Compound & Space group & System & Method & net magnetic moment μ [Bohr magnetons per atom] \\
\hline
ScCr2Ge2 & I4/mmm & -1.5% biaxial (001) strain at constant perpendicular cell length & DFT (r2SCAN) & 0.00 \\